Computed values

interfacial Mo in the Ru(0001)/two-layer graphene coincidence supercell, one solute atom per 0.82 nm², matched at 13:16 surface cells, rotated by 13.9°, graphene strained by -1% and -1% by rev-vdW-DF2 (remark: the same calculation in r2SCAN missed its lab check; an idealized interface, with no sites tried inside the graphene) => change in ideal work of separation per segregant atom, Rice-Wang thermodynamic model, segregant on the Ru fracture surface (negative if embrittling) 0.04 eV
ordered Hf0.5Zr0.5O2 in Pc, Mn_Hf center, an ordered alloy, in its lowest form at each charge by HSE (remark: the supercell may bias an open shell's anisotropy; not checked against measurements) => slope of the defect formation energy versus biaxial strain in the (001) plane (tensile positive) for charge state 0 57 meV/%, strain derivative of the defect formation energy under uniaxial tension along [100], charge state 0 -20 meV/%
a free-standing (100) film of 5 cation layers cut from rock salt (Fm-3m) AlN, bare by one-shot HSE06 on r2SCAN+rVV10 orbitals and geometries (remark: not checked against measurements) => E_surf (mean of both faces) 1.49 J/m2, energy relative to bulk wurtzite (P63mc) 616.2 meV per cation, energy of the crystal that it was cut from relative to the bulk wurtzite (P63mc) phase 314.4 meV per cation
bare Ru(0001), tetrakis(dimethylamido)titanium adsorbed on a full inhibitor layer of acetic acid (bound by AcOH → C2H3O2* + ½ H2; 7.6 per nm²), 1.57 nm² cell by r2SCAN+rVV10 => nearest molecule-to-inhibitor H-H distance 2.24 Å, height of the precursor's Ti relative to the undisturbed layer's topmost non-H atom 4.1 Å, net charge of the adsorbed molecule by Bader charge analysis 0.01 e